Simulation summary

Crystal & Space group & System & Functional & Remark & Result \\
\hline
h-boron nitride & - & defect pair of antisite N on the B sublattice and antisite N on the B sublattice, at the measured lattice, charge -1, spin 1/2, about C1 symmetry, nucleus: N with 2 B at 1.42 to 1.44 Å and 1 N at 1.46 Å, 4.13 Å from the atom with the most spin & HSE06 & a lower, rearranged state exists & principal ¹⁴N hyperfine value (smallest in size) 7.88 MHz; principal ¹⁴N hyperfine value (middle in size) 7.96 MHz; principal ¹⁴N hyperfine value (largest in size) 10.2 MHz; core-polarization part of the isotropic ¹⁴N hyperfine coupling -0.56 MHz \\
bare Rh(111) & - & band of the antisymmetric Rh-N stretch of NH bonded to N and two Rh (one mode per cell) at the reacting site after the step N2H4 → NHNH2* + H* (N2H4 dissociates at a bond to H), 1.0 nm² cell & rev-vdW-DF2 & such values missed their lab check in r2SCAN+rVV10; the product may have lower forms & harmonic wavenumber 361 cm-1 \\
orthorhombic-phase (100) Hf0.5Zr0.5O2 on top of a-SiO2 & - & O atom (bonded to 3 Si at 1.80 to 1.86 Å; 4.7 Å from the defect's centre; 4.7 Å into the amorphous SiO2 from the other interface) at an O vacancy (charge +2; 4.6 Å into the amorphous SiO2 from the interface) in a stack & PBEsol ΔSCF on HSE06 geometries & atoms' shifts narrowly missed their lab check; one small model of the interface; the alloy is an ordered stand-in; atoms move off their sites; includes this model's interface dipole & final-state (screening) part of the O 1s shift (relative to the mean line inside the orthorhombic Hf0.5Zr0.5O2 without the defect) 1.10 eV \\
Si2N2O & Cmc21 & B on Si's site next to F on O's site, charge -1, spin 1/2, about C1 symmetry, nucleus: O with 2 Si at 1.61 to 1.63 Å, 4.08 Å from the atom with the most spin & r²SCAN on HSE06 geometries & this charge is never the stable one; in a test radical the isotropic part was over 25% off the all-electron value & isotropic ¹⁷O hyperfine coupling a -13.6 MHz; axial ¹⁷O hyperfine coupling b (A∥ = a + 2b) -0.71 MHz \\
oxygen vacancy (V_O) close to the interface between amorphous Al2O3 and amorphous SiO2 & - & 3.2 Å from interface 2 in a-Al2O3, coordinated by 3 Al & r2SCAN & one site in one model; not converged with the cell's size; an unsure charge correction; a lower structure may be missing; the same calculation in HSE06 missed its lab check & transition level above valence band of amorphous Al2O3 (+2/0) 2.85 eV \\
In-Ga-O in the amorphous phase (In:Ga at. ratio 2:1) & - & Ga atom (neighbours O at 1.80, 1.88 and 1.91 Å; H at 1.74 Å; nearest metal In at 3.21 Å; 1.74 Å from the defect) at an O vacancy holding two H (charge +2; as one H on metal and a hydroxyl; the missing O was bonded to 2 In and 1 Ga; nearest metals Ga at 1.9 Å, In at 2.2 Å, In at 2.2 Å, In at 3.4 Å and In at 3.7 Å) & r2SCAN & not checked against measurements; a learned potential made the glass; without the cell's charged background, about 0.2 eV higher per unit of positive charge; with the core hole its sign may differ & initial-state Ga 1s binding-energy shift (relative to its element's mean in the defect-free film) 0.68 eV; initial-state Ga 1s binding-energy shift (relative to the same atom without the defect) 0.65 eV \\
slab model of the orthorhombic Pca21 ZrO2 (010) surface (free-standing, 2 cation layers) & - & polar axis: c, adsorbed H2O: 2 per face, cell area: 27 Å² & r²SCAN+rVV10 & not checked against measurements & energy relative to the bulk monoclinic (P21/c) phase and free H2O at 0 K -67.6 meV per cation \\
wurtzite GaN with Li on 16.7% of the cation sites and Ta on 16.7% of the cation sites & - & stress-free, one quasi-random Ga32Li8Ta8N48 cell, uniform polarization reversal through the layered hexagonal structure & r²SCAN+rVV10 & - & mean travel of the anions relative to the cations 1.156 Å; effective charge of an anion over its travel -2.95 e \\
Rh(CH2CHCH2)(CO) adsorbed on Al/Rh-terminated RhAl(110) precovered with 4.9 AlCl per nm² & - & 1.01 nm² cell & RPBE//rev-vdW-DF2 & the same calculation in rev-vdW-DF2 missed its lab check on clean surfaces; an adsorbed state may be short-lived & formation energy (against Rh(s), CH4(g), H2O(g) and H2(g)) 4.87 eV; change in adsorption energy from the clean surface (positive if weaker) 0.33 eV \\
gas-phase ligand exchange Ti(N(CH3)2)3Cp + AlH3 → TiH(N(CH3)2)3 + AlH2Cp & - & - & transition-state theory with Eckart tunneling on PW6B95-D3(BJ)//ωB97X-D3(BJ) & not checked against measurements & log10 of the rate constant in cm³ molecule⁻¹ s⁻¹ (100 °C, high-pressure limit) -15.7; log10 of the rate constant in cm³ molecule⁻¹ s⁻¹ (200 °C, high-pressure limit) -14.8; log10 of the rate constant in cm³ molecule⁻¹ s⁻¹ (300 °C, high-pressure limit) -14.6; log10 of the rate constant in cm³ molecule⁻¹ s⁻¹ (400 °C, high-pressure limit) -14.5 \\
Pd replacing one Si atom at a depth of 3.1 Å in Ni-terminated δ-Ni2Si(100) & - & cell edges b₀ < a₀ < c₀ & RPBE on rescaled rev-vdW-DF2 geometries & the same calculation in rev-vdW-DF2 missed its lab check on pure metals; the clean slab may be magnetic; a whole plane shifted sideways, so it may depend on the slab's size & substitution energy (Pd taken from solid Pd, Si returned to solid Si) 2.06 eV \\
the aqueous cleavage of the Si-N bond of SiF3-NHSiH3 (a cluster model of silicon nitride) by acid hydrolysis with H3O⁺ & - & 6 further explicit waters, etchant at 1 mol/L, associative path & LC-ωPBE-D3(BJ)/SMD//B3LYP-D4 & this method missed its lab check; ωB97M-V's Si-N barriers are far below those from measured etch rates & Gibbs energy barrier at 25 °C (largest rise from the reactants or any minimum reached first) 39.4 kJ/mol; log10 of the Eyring rate per bond in s⁻¹ (25 °C, 1 mol/L of etchant) 5.9 \\
fluorinated monoclinic HfO2(001), with 7.6 bridging F per nm² & - & O atom (bonded to H and C; donating an H bond to O) of intact adsorbed acetic acid, coverage 0.95 per nm² & r²SCAN on r²SCAN+rVV10 geometries & one of several forms of this termination; the surface is metastable, as it has a lower form & Bader charge of O (ground state) -1.22 e; Bader charge of O (with the core hole, counting its charge) -0.70 e; adsorbate's gain of Bader electrons with the core hole (which overstates the charge transfer) 0.16 \\
gaseous Al2Cl6 & - & name: aluminium trichloride dimer & binary-encounter-Bethe (BEB) theory on G0W0 levels//ωB97X-D3(BJ) & not checked against measurements & electron-impact ionization rate coefficient (Maxwellian electrons, kT = 2 eV) 3e-16 m³/s; electron-impact ionization rate coefficient (Maxwellian electrons, kT = 3 eV) 3.4e-15 m³/s; electron-impact ionization rate coefficient (Maxwellian electrons, kT = 5 eV) 2.8e-14 m³/s; electron-impact ionization rate coefficient (Maxwellian electrons, kT = 10 eV) 1.6e-13 m³/s \\
β-gallium sesquioxide & - & defect pair of Zr replacing Ga and a missing O atom, Ga site of CN 6 (mean Ga–O 2.00 Å) plus O site of CN 4 (mean O–Ga 2.01 Å), net spin 1 μB at charge +2, 0 μB at charge +1, metastable at charges +2 and +1 & HISS & one charge is never the lowest (negative U); the pair isn't bound at some charges; from an extrapolated curve; such barriers missed their lab check, and real ones can be far lower & classical capture barrier from the configuration-coordinate curves (electron capture at charge +2) 0.24 eV \\
nickel (Ni) & Fm-3m & under (110)[001] shear, all other stress components relaxed & PBEsol & past the first instability in PBEsol & volume change (at 32.4% shear strain) 8.1 %; volume change (at 33.2% shear strain) 8.4 %; volume change (at 35% shear strain) 8.7 % \\
In-Zn-O in the amorphous phase (In:Zn at. ratio 2:1) & - & In atom (bonded to 5 O; to 6 O without the defect; 3.94 Å from the defect) at interstitial H (charge -1; as a hydroxyl; nearest metals In at 2.4 Å, In at 2.6 Å, Zn at 2.7 Å, Zn at 2.7 Å and In at 2.8 Å) & r2SCAN & such values missed their lab check, which had only other elements; a learned potential made the glass; it may ionize in a larger cell; metals trap two of the electrons, and in HSE06 such forms are almost never as stable as charge +1 & quadrupole coupling C_Q of ¹¹⁵In 270 MHz; field-gradient asymmetry η 0.06 \\
In-Ga-O in the amorphous phase (In:Ga at. ratio 1:1) & - & O atom (bonded to 3 In; 3.11 Å from the defect) at an O vacancy holding one H (charge +1; as H on metal; the missing O was bonded to 2 In and 2 Ga; nearest metals Ga at 2.1 Å, In at 2.2 Å, Ga at 2.4 Å, In at 2.9 Å and In at 3.4 Å) & LAK on r²SCAN geometries & such values missed their lab check; a learned potential made the glass; the structure isn't a minimum in HSE06 & quadrupole coupling C_Q of ¹⁷O 4.04 MHz \\
H at an interstitial site near the interface between the MoS2 monolayer and its amorphous Al2O3 overlayer & - & distance to interface 2 = 5.7 Å, in a-Al2O3, CN(O) = 1 at q = +1, CN(Al) = 2 at q = -1 & HSE06+D3(BJ) & one site in one model; shallow levels aren't counted; its depth differs with its charge & stable charge across the gap of monolayer MoS2 1 e \\
wurtzite zinc monoxide & - & Cr replacing Zn, spin state with total moment 2 μB for defect charge +2 and 3 μB for defect charge +1 & HSE06 & such energies were too low in their lab check & vertical photoionization energy (electron release from charge +1) 2.31 eV; vertical emission energy if radiative (hole capture at charge +1) 0.24 eV \\
interstitial O near the interface of amorphous Al2O3 on amorphous In3GaZn2O8 & - & 2.7 Å into the amorphous In3GaZn2O8 from interface 1, bonded to 1 In + 1 O + 1 Zn at charge +1, bonded to 2 Ga + 1 In at charge -2 & HSE06 & one site in one model; the glass itself may hold the carrier; the defect moves or rebonds away from this site; not converged with the cell's size; this method missed its lab check; includes rebonding & mass-weighted displacement ΔQ between the charge states (0/-2) 24.3 amu^½ Å \\
a-In–Ga–Zn–O with cation ratio In:Ga:Zn = 1:3:2 & - & O atom (neighbours Ga at 1.88 Å (which has 5 O), Zn at 1.99 Å (4 O), Ga at 2.09 Å (4 O), In at 2.24 Å (6 O); 3.84 Å from the defect) at interstitial H (charge -1; as H on metal; nearest metals Ga at 1.8 Å, In at 1.9 Å, Ga at 3.1 Å, Ga at 3.3 Å and Ga at 3.3 Å) & r²SCAN ΔSCF & not checked against measurements; a learned potential made the glass; usually not the lowest form at this charge; includes a lasting rearrangement of the glass; without the cell's charged background, about 0.2 eV higher per unit of positive charge & core-level O 1s binding-energy shift (relative to its element's mean in the defect-free film) -0.01 eV \\
hafnium(IV) carbide (HfC) & Fm-3m & B at a vacancy trap on the Hf sublattice, B (4 C neighbours), off-lattice host C, energy incl. vacancy formation, B delivered from B2H6 with H2 released, μ_Hf = pure Hf & r2SCAN & not checked against measurements & solution energy (without zero-point energy) 7.32 eV; solution energy (with zero-point energy) 6.98 eV \\
hydroxylated bixbyite In2O3(111), OH_br density = 3.4 nm⁻² (br = bridging) & - & reaction O-SnMe3* + H2O → O-SnMe2(OH)* + CH4 (co-reactant's ligand exchange; following O-H* + SnMe4 → O-SnMe3* + CH4; the grafted Sn is bonded to one O of the surface), A = 1.78 nm² per surface cell & transition-state theory on rev-vdW-DF2//r²SCAN+rVV10 & r2SCAN+rVV10 missed its lab check on barriers; a higher saddle may lie on the way; the barrier may be largely the molecule's release from another site & log10 of the rate of crossing the barrier in s⁻¹ (from the gas at 1 Torr, per free site, 200 °C) -7.6; log10 of the rate of crossing the barrier in s⁻¹ (from the gas at 1 Torr, per free site, 300 °C) -6.1; log10 of the rate of crossing the barrier in s⁻¹ (from the gas at 1 Torr, per free site, 400 °C) -5.1; log10 of the rate constant of crossing the barrier in s⁻¹ (from the adsorbed state, 100 °C) -9.9; log10 of the rate constant of crossing the barrier in s⁻¹ (from the adsorbed state, 200 °C) -5.3; log10 of the rate constant of crossing the barrier in s⁻¹ (from the adsorbed state, 300 °C) -2.2 \\
formation of SiOC(CH3)(CHC(CH3)(O))* and CH3* from Si(CH3)(OC(CH3)(CHC(CH3)(O)))* on the (111) surface of platinum & - & - & rev-vdW-DF2 & this method missed its lab check; the barrier may be too low, as DFT didn't follow the whole path & activation barrier from the adsorbed reactant 1.34 eV \\
columbium (Nb) & Im-3m & tensile axis ∥ [111], all other σij = 0 & r2SCAN & - & distance between the Nb-Nb neighbours that the load stretches most (at 7.5% tensile strain) 3.075 Å; distance between the Nb-Nb neighbours that the load stretches most (at 10% tensile strain) 3.147 Å; distance between the Nb-Nb neighbours that the load stretches most (at 12.5% tensile strain) 3.218 Å; distance between the Nb-Nb neighbours that the load stretches most (at 15% tensile strain) 3.290 Å; distance between the Nb-Nb neighbours that the load stretches most (at 17.5% tensile strain) 3.361 Å; distance between the Nb-Nb neighbours that the load stretches most (at 20% tensile strain) 3.433 Å \\
TaN & P-62m & dissolved Bi, rich limits set by the pure elements or spontaneous vacancies, ignoring other compounds & PBEsol on r²SCAN geometries & the same calculation in r2SCAN missed its lab check; may not be converged with the cell's size; this route is in doubt & equilibrium activation energy of diffusion by Ta vacancies, from its most stable site (Ta-rich) 7.66 eV; equilibrium activation energy of diffusion by Ta vacancies, from its most stable site (N-rich) 4.97 eV \\
2H-aluminium nitride & - & defect pair of Sc replacing Al and a missing Al atom, charge 0, spin 3/2, about Cs symmetry, nucleus: Al with 4 N at 1.87 to 1.89 Å, 1.87 Å from the atom with the most spin, mean of 2 alike, the lower in isotropic coupling's size of 2 such & HSE06 & the isotropic part lacks core polarization & isotropic ²⁷Al hyperfine coupling a -8.78 MHz; axial ²⁷Al hyperfine coupling b (A∥ = a + 2b) 0.38 MHz \\
HfZrO4 & Pc & F on O's site next to Sc on Hf's site, polar orthorhombic phase, Hf and Zr in alternate (001) planes, charge -1, spin 1/2, on the O site with 2 Hf and 1 Zr at a mean 2.11 Å, about C1 symmetry, nucleus: O with 2 Hf at 2.03 to 2.16 Å and 1 Zr at 2.12 Å, 3.51 Å from the atom with the most spin & r²SCAN on HSE06 geometries & - & quadrupole coupling eQVzz/h of ¹⁷O 1.56 MHz; net spin on the atom (in its Voronoi cell) 0.050 electrons \\
InGaZnO4 in the amorphous state & - & O atom (bonded to 1 In, 1 Ga and 1 Zn; 2.83 Å from the defect) at an O vacancy with one H 2.3 Å away (charge -1; as H on metal; the missing O was bonded to 3 In and 1 Ga; the metals nearest to the vacant site are In at 1.9 Å, In at 1.9 Å, Ga at 2.1 Å, In at 2.6 Å and Ga at 3.6 Å) & r2SCAN & such values missed their lab check; a learned potential made the glass; it may ionize in a larger cell; metals trap two of the electrons, and in HSE06 such forms are almost never as stable as charge +1; the sign means little, as η is near 1 & quadrupole coupling C_Q of ¹⁷O -5.60 MHz; field-gradient asymmetry η 0.98 \\
polar Pca2₁ orthorhombic Hf0.5Zr0.5O2 & - & (101) film with εxx = εyy = -1% in the film plane, one Hf16Zr16O64 SQS supercell, homogeneous reversal, former spacer layers carrying the polarization afterwards and former polar layers acting as spacers & r²SCAN+rVV10 & not checked against measurements & switching barrier 62.7 meV per formula unit; spontaneous polarization (half the charge switched along c) 56.1 μC/cm²; spontaneous polarization (normal to the film) 40.8 μC/cm² \\
the reaction SiFN(CH3)2* → SiN(CH3)2* + F* on Mo/Si-terminated tetragonal MoSi2(110) & - & - & harmonic transition-state theory on rev-vdW-DF2 & this method missed its lab check on barriers & log10 of the forward rate constant in s⁻¹ (200 °C) 4.4; log10 of the forward rate constant in s⁻¹ (300 °C) 5.9; log10 of the forward rate constant in s⁻¹ (400 °C) 6.9; log10 of the backward rate constant in s⁻¹ (300 °C, per site at unit coverages) 10.2 \\